[HSE06+BSE] Pb2CaB6O12 in R-3, biaxially strained by -1.5% in the (0001) plane: binding energy of the first direct exciton = 0.833 eV, BSE refractive index at 589 nm = 1.994
[HSE06+BSE] face-centered cubic Ar, external pressure of 3 GPa: binding energy of the first direct exciton = 1.652 eV, spectral position of the lowest-energy bright exciton = 9.093 eV, BSE refractive index at 589 nm = 1.535 [expt.: Ar (solid, Fm-3m): exciton binding energy 2.36 eV (depends on the exciton model applied); Ar (solid, Fm-3m) at ambient pressure: refractive index 1.29 (20 K)]
[HSE06+BSE] Kr in Fm-3m, biaxially strained by +3% in the (111) plane: binding energy of the first direct exciton = 2.089 eV, spectral position of the lowest-energy bright exciton = 6.512 eV, BSE refractive index at 589 nm = 1.464 [expt.: unstrained Kr (fcc, Fm-3m): exciton binding energy 1.53 eV (Wannier series Rydberg, fitted for n >= 2); unstrained Kr (solid, Fm-3m): refractive index 1.367 (at 589 nm, 67 K)]
[HSE06+BSE] CuInC4N4 in P-43m: binding energy of the first direct exciton = 1.774 eV, spectral position of the lowest-energy bright exciton = 3.023 eV, BSE refractive index at 589 nm = 1.834